First-principles data

With r2SCAN+rVV10, we obtain for Mg4TeSe3 in R3m a net spin moment of 0.00 Bohr magnetons per atom. With DFT-PBEsol, we obtain for LiPdH2 in P4/mmm a net spin moment of 0.00 Bohr magnetons per atom. Calculations on Ge2SiAs in R-3, #148 with r2SCAN+D4 yield a net spin moment of 0.00 Bohr magnetons per atom. With r2SCAN+rVV10, we obtain for Cs4SiTe4 in P-43n, #218 a net spin moment of 0.00 Bohr magnetons per atom. Calculations on CaCo4 in I4/mmm, #139 with DFT-r2SCAN yield a net spin moment of 1.34 Bohr magnetons per atom. With rev-vdW-DF2, we obtain for alpha-As2Te3 a net spin moment of 0.00 Bohr magnetons per atom. With r2SCAN+rVV10, we obtain for Ba4Bi3F4 in I4/mmm, #139 a net spin moment of 0.03 Bohr magnetons per atom. With DFT-HSE06, we obtain for LiAu in F-43m, #216 a net spin moment of 0.00 Bohr magnetons per atom. With r2SCAN+rVV10, we obtain for Lu3Sb2Te3 in I4/mmm, #139 a net spin moment of 0.00 Bohr magnetons per atom. With r2SCAN+rVV10, we obtain for CaPb4Se5 in I4/mmm, #139 a net spin moment of 0.00 Bohr magnetons per atom. Calculations on Cs2TlCuSiTe4 in P212121, #19 with DFT-HSE06 yield a net spin moment of 0.00 Bohr magnetons per atom. Calculations on Ca2AlTaN4 in I-4, #82 with DFT-HSE06 yield a net spin moment of 0.00 Bohr magnetons per atom.